Relaxed structures from a DFT study of As on In's site near the interface of HfO2 on In-terminated InAs(001)

They can include metastable forms and reference structures, such as a clean host or a free molecule. Learned potentials proposed many of the starting structures, and made any amorphous part.

A periodic cell (As81H4Hf84In95O190, charge +1, net moment 1 μB), relaxed in HSE06:
454
Lattice="12.2171 12.2171 0 -12.2171 12.2171 0 -0.5656 0.4822 28.2393" pbc="T T T"
O -11.343 12.971 0.042
O 0.908 12.941 0.056
In -0.207 2.759 0.224
In -6.32 15.516 0.216
In 5.901 15.504 0.216
In -0.176 14.986 0.252
In -3.607 6.885 0.417
In -3.627 19.105 0.421
In -2.909 11.893 0.458
In 9.304 11.891 0.451
In -9.347 12.37 0.715
In 2.728 6.539 0.768
In 2.866 12.314 0.757
In 2.73 18.752 0.771
As -1.562 7.964 1.638
As -1.572 20.171 1.62
As 1.195 4.631 1.711
As -4.853 4.91 1.729
As 1.206 16.849 1.741
As -4.852 10.798 1.798
As 7.364 10.794 1.794
As -4.876 17.131 1.759
As -7.703 8.026 1.867
As 4.513 8.033 1.857
As -1.833 13.828 1.861
As 10.375 13.828 1.857
As 4.564 13.902 1.929
As -7.651 13.931 1.95
As 1.332 22.935 2.018
As 1.306 10.674 2.071
In -0.342 6.188 3.201
In -0.323 18.447 3.217
In 2.84 3.232 3.258
In -3.206 9.286 3.268
In 9.023 9.285 3.253
In -3.36 15.507 3.273
In 2.895 15.455 3.263
In 8.842 15.499 3.259
In -6.339 6.341 3.373
In 5.869 6.382 3.39
In -6.251 12.334 3.437
In 5.979 12.341 3.43
In 11.996 12.333 3.357
In -0.214 12.351 3.388
In 2.94 9.282 3.529
In 2.891 21.498 3.503
As 1.347 1.682 4.814
As -1.8 4.726 4.827
As 1.354 13.928 4.822
As -1.775 16.941 4.829
As 1.273 19.898 4.834
As 4.271 4.823 4.894
As 1.325 7.625 4.874
As -4.743 7.822 4.86
As 7.494 7.822 4.868
As -1.762 10.826 4.884
As 10.445 10.836 4.874
As 7.453 13.941 4.899
As -4.78 13.953 4.897
As 4.34 17.001 4.853
As -7.793 10.846 4.969
As 4.434 10.87 4.985
In -0.2 3.206 6.291
In -0.186 15.437 6.344
In -0.202 21.5 6.337
In -3.287 6.262 6.384
As 2.811 6.257 6.412
In -6.257 9.31 6.443
In -0.198 9.281 6.377
In 5.989 9.331 6.422
In -9.376 12.387 6.39
In -3.256 12.382 6.416
In 2.843 12.423 6.396
In 8.973 12.387 6.409
In -6.351 15.463 6.407
In 5.869 15.463 6.369
In -3.251 18.477 6.386
In 2.804 18.465 6.418
As -1.673 1.695 7.892
As 1.307 4.789 7.876
As -1.74 7.777 7.9
As 4.37 7.77 7.881
As 1.352 10.813 7.875
As -7.877 13.932 7.918
As -1.687 13.898 7.889
As 4.345 13.954 7.924
As -4.814 16.991 7.907
As 7.388 16.986 7.909
As -1.72 19.995 7.904
As 4.376 19.996 7.904
As 1.348 23.013 7.873
As -4.742 10.838 7.976
As 7.485 10.844 7.985
As 1.273 16.968 7.954
In -3.229 3.251 9.344
In 2.853 3.261 9.45
In 2.856 9.308 9.449
In -0.197 12.311 9.395
In -6.346 12.371 9.407
In 5.869 12.387 9.397
In -3.225 15.457 9.354
In 2.877 21.517 9.449
In -0.184 24.525 9.384
In -0.212 6.348 9.486
In 5.883 6.264 9.473
In -3.224 9.267 9.5
In 2.819 15.465 9.471
In -0.218 18.529 9.498
In 5.868 18.5 9.471
In -3.206 21.479 9.493
As -4.768 13.932 10.813
As 7.455 13.935 10.811
As 1.278 1.69 10.885
As -1.787 4.801 10.941
As 1.274 13.878 10.913
As 4.299 4.833 11.017
As -4.807 7.77 11.032
As 1.334 7.838 11.045
As -1.574 10.703 10.982
As -7.8 10.808 10.965
As 4.427 10.8 10.952
As -1.81 17.014 10.963
As 4.297 17.043 11.014
As -4.807 19.994 11.024
As 1.329 20.054 11.039
As -1.568 22.927 10.979
In -3.268 12.269 12.191
In 8.952 12.271 12.187
In -6.231 15.516 12.324
In 5.984 15.518 12.319
In -0.285 3.205 12.379
In 2.824 12.338 12.373
In -9.395 12.36 12.366
In -0.289 15.418 12.383
In -3.284 6.279 12.6
In -6.268 9.335 12.597
In 5.952 9.335 12.595
In -3.297 18.494 12.608
In 2.788 18.56 12.642
In 2.789 6.345 12.655
In -0.03 9.352 12.766
In -0.022 21.566 12.759
As -7.73 13.889 13.668
As -1.989 13.911 13.732
As 4.49 13.882 13.662
As 10.233 13.914 13.727
As -4.51 10.803 13.924
As 7.71 10.804 13.921
As 1.243 4.603 14.015
As 1.242 16.82 14.012
As -4.875 16.904 14.126
As 7.348 16.904 14.119
As -1.642 7.663 14.173
As -7.923 7.952 14.18
As 4.298 7.955 14.182
As 1.505 11.045 14.232
As -10.712 11.054 14.222
As -1.644 19.881 14.168
In -6.226 12.36 15.123
In 5.992 12.358 15.123
In -9.131 15.389 15.231
In 3.085 15.385 15.223
In -0.396 0.428 15.303
In -0.399 12.644 15.307
In -0.691 5.55 15.518
In -3.683 14.945 15.498
In 8.536 14.949 15.495
In -0.693 17.764 15.514
In -6.623 18.303 15.49
In 5.596 18.302 15.485
In -2.817 9.47 15.682
In -2.814 21.686 15.68
In -8.983 9.727 15.947
In 3.232 9.727 15.952
O -1.15 10.801 16.036
O -1.149 23.021 16.034
O -2.123 4.137 16.114
O 3.917 4.907 16.059
O -2.127 16.352 16.115
O 3.923 17.116 16.055
O -7.077 10.826 16.224
O 5.141 10.824 16.224
O -5.535 13.914 16.434
O 6.682 13.913 16.433
O -9.517 13.945 16.595
O 2.699 13.944 16.592
O -0.156 1.975 16.791
O -0.156 14.192 16.791
H -3.999 9.312 16.921
H 8.221 9.313 16.919
O -2.807 13.937 17.189
O 9.41 13.939 17.186
O 1.574 9.276 17.308
O 1.576 21.495 17.304
O 5.628 6.333 17.634
O -1.307 8.354 17.584
O 5.628 18.548 17.631
O -1.307 20.572 17.582
O -0.429 5.377 17.686
O -3.777 6.544 17.657
Hf -0.273 10.113 17.736
O -0.43 17.594 17.683
O -3.777 18.76 17.657
Hf -0.271 22.331 17.732
Hf -1.506 3.231 17.823
O -8.087 9.062 17.806
O 4.128 9.063 17.808
Hf -1.507 15.448 17.824
Hf -10.767 13.91 18.027
Hf 1.451 13.912 18.026
Hf 3.87 5.303 18.07
Hf 3.871 17.517 18.064
Hf -6.538 10.372 18.18
Hf 5.679 10.371 18.18
O -11.425 11.946 18.303
O 0.79 11.947 18.304
Hf -6.371 14.042 18.273
Hf 5.845 14.041 18.271
O -7.515 15.589 18.309
O 4.701 15.588 18.309
Hf -1.975 6.726 18.505
O -4.681 11.401 18.521
O 7.536 11.401 18.52
O -7.301 12.298 18.495
O 4.915 12.297 18.494
O 2.284 16.148 18.548
Hf -1.974 18.943 18.502
O 2.285 3.933 18.551
O -2.099 10.9 18.609
O 10.118 10.901 18.605
O 2.296 6.55 18.689
O 2.298 18.766 18.685
Hf -3.137 12.72 18.799
Hf 9.08 12.72 18.796
Hf -5.133 6.816 18.989
O -5.304 8.892 18.987
O 6.913 8.892 18.988
Hf -5.131 19.032 18.991
O -2.469 4.591 19.141
Hf 2.578 8.688 19.084
O -2.47 16.809 19.141
Hf 2.58 20.905 19.08
O 0.112 3.094 19.196
O 0.111 15.313 19.197
O -4.657 14.253 19.263
O 7.559 14.253 19.261
Hf 0.775 5.167 19.437
Hf 0.776 17.385 19.434
O -2.184 2.126 19.64
O -2.184 14.344 19.642
O 0.466 9.617 19.674
Hf -3.58 9.969 19.723
Hf 8.639 9.969 19.72
O -9.606 13.532 19.673
O 2.61 13.533 19.672
O 0.468 21.833 19.671
O -9.315 10.602 19.756
O 2.9 10.602 19.759
O -3.199 7.787 19.864
O -3.198 20.003 19.862
O 4.358 5.138 20.043
O -0.463 6.861 19.977
O 4.358 17.356 20.04
O -0.462 19.077 19.974
O -4.974 5.088 20.081
O -4.975 17.304 20.082
O -7.887 7.933 20.191
O 4.329 7.932 20.191
O -6.876 10.469 20.241
O 5.339 10.468 20.239
Hf -8.73 15.449 20.221
Hf 3.485 15.45 20.22
Hf -3.748 15.727 20.317
Hf 8.468 15.727 20.315
Hf -11 11.496 20.401
Hf 1.215 11.498 20.402
O -7.158 14.119 20.42
O 5.057 14.119 20.419
Hf -7.98 12.14 20.457
Hf 4.234 12.14 20.456
O -0.485 12.531 20.591
O 11.735 12.53 20.588
O -3.212 11.852 20.733
O 9.006 11.852 20.73
O 2.143 4.909 20.986
O 2.142 17.126 20.984
Hf -0.683 2.381 21.104
O 1.831 7.862 21.105
Hf -0.685 14.6 21.106
O 1.832 20.078 21.101
O -2.002 9.539 21.239
O -2 21.756 21.235
Hf -0.064 8.422 21.266
Hf -0.064 20.638 21.263
O -0.291 4.54 21.392
Hf 3.458 6.521 21.415
O -0.292 16.759 21.395
Hf 3.458 18.738 21.413
O -5.344 7.318 21.473
Hf -6.608 8.918 21.502
Hf 5.61 8.917 21.499
O -5.342 19.534 21.472
O -4.55 9.775 21.699
O 7.668 9.775 21.696
O 1.213 2.527 21.844
O -9.578 12.18 21.818
O 2.636 12.184 21.818
O 1.211 14.745 21.845
O -6.422 12.357 21.914
O 5.794 12.356 21.909
O -2.497 3.248 21.981
Hf -3.349 7.966 22.014
O -5.249 15.517 22.027
O -2.497 15.467 21.983
O 6.968 15.517 22.023
Hf -3.348 20.183 22.012
O -3.343 5.868 22.051
Hf -1.654 11.516 22.087
Hf 10.565 11.516 22.084
O -3.342 18.085 22.051
O 0.388 10.45 22.17
O 0.39 22.666 22.168
Hf -5.318 5.317 22.323
O -8.491 15.124 22.265
O 3.724 15.126 22.265
Hf -5.317 17.534 22.328
O -7.221 17.839 22.516
O 4.994 17.839 22.515
Hf -6.708 14.189 22.597
Hf 5.507 14.189 22.593
O -1.055 1.175 22.706
O -1.365 7.458 22.655
O -1.058 13.393 22.708
O -1.364 19.675 22.653
Hf -1.66 5.103 22.806
O -7.994 8.065 22.783
O 4.223 8.065 22.781
Hf -1.661 17.318 22.811
Hf 1.415 4.467 22.877
Hf 1.412 16.688 22.876
O -6.639 10.111 23.239
O 5.578 10.111 23.233
Hf -5.078 11.417 23.175
Hf 7.139 11.417 23.169
Hf -9.895 13.675 23.219
Hf 2.318 13.679 23.222
O 2.726 5.891 23.306
O 2.723 18.111 23.304
O -3.193 12.254 23.418
O 9.024 12.254 23.412
O 0.08 5.632 23.826
O 0.077 17.849 23.831
O -3.616 8.072 23.979
Hf -2.388 14.163 23.993
Hf 9.825 14.167 23.982
O -3.617 20.285 23.976
O -1.142 3.521 24.128
O -1.382 10.628 24.056
O -8.137 13.281 24.101
O -5.521 13.291 24.093
O 4.081 13.279 24.094
O 6.697 13.292 24.086
O -1.144 15.737 24.134
O -1.38 22.847 24.052
O 1.888 3.168 24.32
O -5.347 5.353 24.341
O 1.88 15.389 24.319
O -5.35 17.569 24.343
Hf 4.516 6.161 24.424
Hf 0.715 10.602 24.378
O -11.199 12.649 24.356
O 1.013 12.647 24.356
Hf 4.512 18.379 24.423
Hf 0.716 22.818 24.379
Hf -7.959 9.262 24.564
Hf 4.258 9.263 24.559
O -2.389 5.748 24.682
O 0.377 8.597 24.706
O -9.479 10.588 24.718
O 2.737 10.587 24.712
O -2.392 17.964 24.685
O 0.377 20.815 24.709
Hf -1.632 7.84 24.803
Hf -1.629 20.054 24.802
O -3.837 15.243 24.906
O 8.381 15.244 24.9
O -4.471 10.542 24.976
O 7.746 10.541 24.971
O -6.464 7.826 25.069
O 5.754 7.828 25.064
O 3.185 7.66 25.267
O 3.182 19.875 25.266
O -8.089 16.776 25.42
O 4.127 16.773 25.413
O -1.583 13.164 25.532
O 10.628 13.168 25.525
Hf -0.634 4.82 25.708
Hf -4.741 8.584 25.728
Hf 7.478 8.582 25.724
Hf -2.613 11.206 25.665
Hf 9.603 11.206 25.659
Hf -0.638 17.033 25.716
Hf -3.969 4.882 25.875
Hf -3.965 17.098 25.882
O -2.526 9.136 26.047
Hf -8.311 12.256 26.002
Hf 3.901 12.262 25.995
Hf -5.215 14.044 25.962
Hf 7 14.044 25.955
O -2.528 21.352 26.041
Hf 1.342 7.383 26.104
O -7.19 10.438 26.07
O 5.028 10.444 26.061
Hf 1.34 19.596 26.108
O 1.371 5.353 26.181
O -0.687 6.828 26.243
O 1.366 17.563 26.186
O -0.689 19.043 26.243
Hf 2.536 3.683 26.285
O 0.227 11.117 26.332
Hf -11.882 13.229 26.292
Hf 0.346 13.227 26.302
Hf 2.539 15.899 26.286
O 0.222 23.339 26.328
O -9.796 13.664 26.512
O 2.424 13.673 26.481
O 0.265 3.136 26.569
O -4.128 6.759 26.629
O 0.258 15.345 26.587
O -4.14 18.973 26.636
O -3.996 12.713 26.665
O 8.218 12.714 26.659
O -6.938 13.474 26.686
O 5.28 13.469 26.684
O -2.18 4.344 26.968
O -5.316 15.863 26.983
O 6.901 15.861 26.972
O -2.185 16.567 26.973
H 2.883 6.718 27.429
H 2.876 18.931 27.427
O -5.297 8.903 27.673
O 6.909 8.904 27.666
O -2.128 11.172 27.684
O 10.085 11.173 27.676
O 0.993 8.453 27.758
O 0.99 20.669 27.757
O -8.698 11.516 27.879
O 3.501 11.501 27.867
O -8.832 16.279 27.984
O 3.392 16.279 27.98
In -0.392 10.036 28.186
In -7.038 10.117 28.225
In 5.187 10.134 28.21
In -0.396 22.252 28.185

A periodic cell (As81H4Hf84In95O190), relaxed in HSE06:
454
Lattice="12.2171 12.2171 0 -12.2171 12.2171 0 -0.5656 0.4822 28.2393" pbc="T T T"
O -11.324 12.964 0.043
O 0.915 12.951 0.054
In -0.184 2.76 0.24
In -6.315 15.511 0.229
In 5.901 15.501 0.225
In -0.16 14.978 0.26
In -3.621 6.885 0.413
In -3.619 19.1 0.419
In -2.909 11.894 0.457
In 9.303 11.889 0.457
In -9.347 12.341 0.736
In 2.729 6.533 0.772
In 2.867 12.31 0.77
In 2.732 18.752 0.775
As -1.576 7.959 1.619
As -1.571 20.171 1.623
As 1.199 4.625 1.721
As -4.854 4.907 1.731
As 1.211 16.847 1.746
As -4.852 10.795 1.793
As 7.362 10.789 1.794
As -4.861 17.13 1.751
As -7.702 8.027 1.87
As 4.51 8.026 1.867
As -1.83 13.827 1.86
As 10.379 13.826 1.855
As -7.648 13.909 1.935
As 4.568 13.897 1.936
As 1.321 22.922 2.034
As 1.312 10.675 2.069
In -0.35 6.202 3.193
In -0.323 18.446 3.222
In 2.87 3.227 3.256
In -3.2 9.285 3.263
In 9.016 9.277 3.262
In 2.898 15.449 3.272
In -3.357 15.505 3.274
In 8.844 15.495 3.266
In -6.337 6.34 3.378
In 5.87 6.359 3.394
In -6.242 12.335 3.438
In -0.215 12.345 3.388
In 5.969 12.323 3.441
In 11.997 12.339 3.372
In 2.907 9.251 3.545
In 2.895 21.495 3.515
As 1.348 1.694 4.815
As -1.796 4.721 4.823
As 1.277 7.605 4.847
As 1.356 13.92 4.826
As -1.774 16.942 4.833
As 1.273 19.896 4.842
As 4.285 4.802 4.863
As -4.738 7.822 4.86
As 7.482 7.824 4.873
As -1.763 10.825 4.885
As 10.442 10.835 4.876
As 7.451 13.931 4.896
As -4.773 13.95 4.899
As 4.344 16.998 4.858
As 4.432 10.84 4.989
As -7.791 10.851 4.971
In -0.202 3.207 6.314
In -0.185 15.432 6.345
In -0.205 21.503 6.342
In -3.276 6.26 6.382
As 2.806 6.255 6.417
In -6.253 9.313 6.441
In -0.189 9.263 6.352
In -9.375 12.401 6.39
In -3.252 12.381 6.411
In 2.846 12.401 6.395
In 8.978 12.39 6.419
In -6.357 15.478 6.381
In 5.875 15.454 6.372
In -3.262 18.478 6.386
In 2.806 18.462 6.423
In 5.998 9.335 6.471
As -1.677 1.688 7.896
As 1.266 4.765 7.892
As -1.734 7.775 7.9
As 4.429 7.799 7.919
As 1.363 10.787 7.875
As -7.877 13.949 7.915
As -1.683 13.893 7.893
As 4.347 13.943 7.923
As -4.822 16.994 7.91
As 7.393 16.984 7.907
As -1.723 19.995 7.906
As 4.38 19.997 7.905
As 1.35 23.018 7.873
As -4.741 10.841 7.977
As 7.507 10.861 7.996
As 1.275 16.964 7.958
In -3.221 3.253 9.347
In -3.227 15.462 9.343
In 2.827 3.274 9.439
In 2.915 9.307 9.45
In -0.183 12.296 9.382
In -6.35 12.383 9.397
In 5.877 12.386 9.408
In 2.878 21.521 9.446
In -0.18 24.53 9.39
In -0.21 6.327 9.483
In 5.902 6.306 9.485
In -3.219 9.263 9.493
In 2.824 15.457 9.469
In -0.219 18.529 9.498
In 5.874 18.498 9.468
In -3.202 21.483 9.503
As -4.766 13.935 10.81
As 7.459 13.943 10.817
As -10.932 13.901 10.896
As 1.275 13.873 10.91
As -1.795 4.806 10.956
As 4.305 4.838 11.002
As -4.804 7.769 11.031
As 1.346 7.842 11.028
As -1.571 10.702 10.978
As -7.797 10.813 10.962
As 4.432 10.823 10.979
As -1.81 17.013 10.964
As 4.3 17.041 11.012
As 1.332 20.054 11.038
As -1.559 22.928 10.986
As -4.778 19.995 11.055
In -3.262 12.273 12.181
In 8.961 12.278 12.185
In -6.234 15.523 12.314
In 5.99 15.524 12.323
In -0.282 3.207 12.376
In -9.393 12.358 12.37
In 2.829 12.352 12.386
In -0.287 15.415 12.375
In -3.286 6.279 12.607
In 2.795 6.345 12.637
In -6.269 9.334 12.588
In 5.959 9.339 12.597
In -3.277 18.496 12.626
In 2.791 18.559 12.638
In -0.017 9.344 12.751
In -0.015 21.566 12.761
As -7.726 13.892 13.666
As -1.985 13.91 13.732
As 4.493 13.896 13.673
As 10.237 13.918 13.732
As -4.513 10.81 13.914
As 7.711 10.819 13.922
As 1.245 4.61 14.011
As 1.242 16.819 14.009
As -4.873 16.902 14.126
As 7.347 16.909 14.129
As -1.639 7.669 14.171
As -7.922 7.954 14.178
As 4.3 7.954 14.18
As 1.506 11.043 14.232
As -10.705 11.052 14.229
As -1.63 19.886 14.185
In -6.226 12.362 15.121
In 5.991 12.365 15.126
In -9.134 15.39 15.224
In 3.084 15.392 15.228
In -0.391 0.428 15.302
In -0.394 12.642 15.303
In -0.69 5.552 15.515
In -3.68 14.948 15.495
In 8.537 14.95 15.495
In -0.685 17.766 15.518
In -6.623 18.303 15.486
In 5.593 18.305 15.488
In -2.825 9.485 15.659
In -2.825 21.706 15.662
In -8.982 9.728 15.946
In 3.234 9.725 15.947
O -1.154 10.804 16.037
O -1.149 23.023 16.036
O -2.122 4.14 16.116
O 3.919 4.904 16.059
O -2.122 16.354 16.116
O 3.917 17.125 16.061
O -7.072 10.826 16.224
O 5.144 10.826 16.225
O -5.536 13.912 16.437
O 6.683 13.915 16.44
O -9.519 13.948 16.593
O 2.696 13.947 16.595
O -0.157 1.974 16.794
O -0.159 14.189 16.794
H -3.983 9.314 16.921
H 8.238 9.313 16.927
O -2.81 13.94 17.19
O 9.408 13.941 17.189
O 1.574 9.276 17.308
O 1.575 21.494 17.307
O 5.627 6.333 17.635
O -1.3 8.351 17.592
O 5.627 18.551 17.636
O -1.299 20.57 17.596
O -0.428 5.378 17.687
O -3.777 6.542 17.66
Hf -0.275 10.111 17.733
O -0.428 17.593 17.688
O -3.776 18.759 17.659
Hf -0.273 22.329 17.732
Hf -1.505 3.231 17.823
O -8.088 9.065 17.806
O 4.128 9.064 17.808
Hf -1.507 15.447 17.824
Hf -10.766 13.911 18.027
Hf 1.449 13.91 18.028
Hf 3.87 5.302 18.067
Hf 3.869 17.52 18.069
Hf -6.538 10.372 18.179
Hf 5.679 10.373 18.18
O -11.423 11.947 18.305
O 0.792 11.946 18.306
Hf -6.371 14.042 18.273
Hf 5.845 14.042 18.275
O -7.515 15.589 18.31
O 4.7 15.589 18.311
Hf -1.974 6.726 18.505
O -4.681 11.401 18.522
O 7.536 11.401 18.52
O -7.302 12.297 18.495
O 4.915 12.298 18.496
Hf -1.974 18.943 18.505
O 2.285 3.933 18.551
O -2.098 10.903 18.61
O 10.119 10.904 18.607
O 2.283 16.15 18.552
O 2.297 6.55 18.689
O 2.296 18.768 18.69
Hf -3.137 12.72 18.799
Hf 9.079 12.721 18.797
Hf -5.132 6.815 18.991
O -5.303 8.892 18.986
O 6.913 8.892 18.987
Hf -5.132 19.032 18.991
O -2.469 4.591 19.143
Hf 2.577 8.689 19.081
O -2.469 16.807 19.143
Hf 2.578 20.906 19.08
O 0.112 3.095 19.198
O 0.111 15.311 19.199
O -4.658 14.252 19.265
O 7.558 14.252 19.266
Hf 0.775 5.168 19.436
Hf 0.774 17.384 19.438
O -2.184 2.126 19.641
O -2.185 14.343 19.643
O 0.466 9.617 19.673
Hf -3.579 9.969 19.721
Hf 8.639 9.969 19.719
O -9.604 13.534 19.672
O 2.611 13.533 19.673
O 0.467 21.834 19.672
O -9.315 10.602 19.758
O 2.9 10.602 19.759
O -3.199 7.788 19.863
O -3.199 20.004 19.863
O 4.358 5.139 20.042
O -0.463 6.859 19.979
O 4.357 17.355 20.044
O -0.463 19.076 19.98
O -4.975 5.087 20.081
O -4.975 17.304 20.081
O -7.888 7.933 20.189
O 4.329 7.933 20.19
O -6.877 10.468 20.24
O 5.339 10.468 20.24
Hf 3.484 15.45 20.223
Hf -8.731 15.45 20.221
Hf -3.749 15.727 20.318
Hf 8.468 15.727 20.317
Hf -11.002 11.496 20.401
Hf 1.214 11.497 20.402
O -7.159 14.119 20.421
O 5.056 14.12 20.422
Hf -7.982 12.14 20.457
Hf 4.234 12.14 20.458
O -0.484 12.53 20.592
O 11.734 12.531 20.59
O -3.213 11.852 20.734
O 9.006 11.852 20.73
O 2.142 4.91 20.985
O 2.141 17.127 20.986
Hf -0.684 2.383 21.105
O 1.831 7.863 21.103
Hf -0.685 14.6 21.107
O 1.831 20.08 21.103
O -2.001 9.539 21.238
O -2.001 21.757 21.235
Hf -0.065 8.422 21.266
Hf -0.065 20.639 21.265
O -0.292 4.54 21.393
Hf 3.458 6.522 21.413
O -0.292 16.758 21.395
Hf 3.457 18.739 21.412
O -5.344 7.317 21.471
Hf -6.608 8.918 21.5
Hf 5.609 8.918 21.5
O -5.343 19.535 21.473
O -4.55 9.775 21.696
O 7.668 9.776 21.695
O 1.213 2.527 21.843
O -9.58 12.182 21.816
O 2.636 12.184 21.818
O 1.212 14.744 21.845
O -6.423 12.356 21.911
O 5.794 12.356 21.91
O -2.498 3.25 21.981
O -3.343 5.868 22.049
Hf -3.349 7.966 22.012
O -5.251 15.518 22.025
O -2.498 15.468 21.983
O 6.966 15.517 22.025
O -3.343 18.085 22.05
Hf -3.349 20.184 22.013
Hf -1.654 11.516 22.087
Hf 10.563 11.517 22.084
O 0.387 10.449 22.169
O 0.387 22.666 22.168
Hf -5.319 5.317 22.326
O -8.492 15.127 22.265
O 3.724 15.127 22.266
Hf -5.318 17.534 22.328
O -7.223 17.841 22.513
O 4.994 17.842 22.515
Hf -6.711 14.189 22.596
Hf 5.505 14.188 22.596
O -1.057 1.176 22.706
O -1.366 7.458 22.654
O -1.06 13.394 22.707
O -1.365 19.677 22.654
Hf -1.661 5.103 22.808
O -7.997 8.068 22.779
O 4.222 8.066 22.78
Hf -1.662 17.319 22.81
Hf 1.414 4.469 22.875
Hf 1.411 16.688 22.877
O -6.639 10.111 23.235
O 5.578 10.111 23.235
Hf -5.078 11.417 23.172
Hf 7.139 11.417 23.172
Hf -9.898 13.677 23.221
Hf 2.318 13.678 23.225
O 2.724 5.894 23.303
O 2.722 18.112 23.303
O -3.193 12.254 23.417
O 9.023 12.256 23.41
O 0.078 5.632 23.827
O 0.076 17.849 23.83
O -3.618 8.072 23.975
Hf -2.388 14.163 23.995
Hf 9.826 14.165 23.987
O -3.618 20.287 23.976
O -1.144 3.521 24.129
O -1.382 10.63 24.055
O -8.136 13.28 24.093
O -5.521 13.291 24.088
O 4.082 13.279 24.091
O 6.697 13.291 24.088
O -1.144 15.737 24.133
O -1.383 22.848 24.052
O 1.884 3.17 24.317
O -5.35 5.35 24.34
O 1.88 15.389 24.317
O -5.353 17.57 24.342
Hf 4.515 6.161 24.422
Hf 0.715 10.601 24.382
O -11.204 12.646 24.351
O 1.009 12.646 24.351
Hf 4.51 18.378 24.422
Hf 0.713 22.817 24.381
Hf -7.962 9.262 24.56
Hf 4.257 9.263 24.561
O -2.391 5.749 24.68
O 0.375 8.596 24.707
O -9.482 10.587 24.712
O 2.737 10.588 24.711
O -2.392 17.965 24.681
O 0.375 20.813 24.709
Hf -1.633 7.839 24.804
Hf -1.632 20.053 24.803
O -3.838 15.244 24.9
O 8.379 15.243 24.899
O -4.473 10.543 24.973
O 7.746 10.542 24.972
O -6.466 7.825 25.061
O 5.753 7.827 25.064
O 3.182 7.659 25.265
O 3.18 19.876 25.265
O -8.092 16.773 25.41
O 4.125 16.773 25.41
O -1.581 13.164 25.531
O 10.63 13.166 25.526
Hf -0.638 4.818 25.711
Hf -4.746 8.584 25.724
Hf 7.475 8.583 25.727
Hf -2.615 11.206 25.664
Hf 9.604 11.206 25.664
Hf -0.641 17.033 25.717
Hf -3.968 4.879 25.879
Hf -3.965 17.096 25.884
O -2.53 9.136 26.043
Hf -8.314 12.254 25.997
Hf 3.901 12.259 26
Hf -5.217 14.044 25.959
Hf 7.001 14.043 25.958
O -2.529 21.352 26.042
Hf 1.34 7.38 26.108
O -7.191 10.436 26.063
O 5.026 10.437 26.066
Hf 1.338 19.595 26.11
O 1.367 5.349 26.182
O -0.69 6.827 26.243
O 1.364 17.563 26.186
O -0.691 19.042 26.244
Hf 2.538 3.682 26.285
O 0.23 11.117 26.333
Hf -11.876 13.229 26.295
Hf 0.349 13.225 26.302
Hf 2.538 15.897 26.285
O 0.22 23.337 26.328
O -9.794 13.669 26.487
O 2.424 13.674 26.469
O 0.261 3.132 26.57
O -4.135 6.759 26.623
O 0.257 15.346 26.584
O -4.135 18.975 26.628
O -3.995 12.715 26.661
O 8.22 12.713 26.661
O -6.936 13.463 26.681
O 5.281 13.466 26.684
O -2.186 4.347 26.964
O -5.318 15.86 26.977
O 6.9 15.859 26.974
O -2.19 16.568 26.966
H 2.877 6.717 27.427
H 2.875 18.932 27.428
O -5.31 8.901 27.663
O 6.91 8.899 27.667
O -2.127 11.176 27.678
O 10.085 11.172 27.678
O 0.991 8.452 27.758
O 0.99 20.668 27.758
O -8.712 11.504 27.865
O 3.5 11.505 27.867
O -8.823 16.281 27.976
O 3.394 16.275 27.977
In -0.396 10.033 28.195
In -7.041 10.118 28.222
In 5.179 10.121 28.22
In -0.399 22.248 28.192
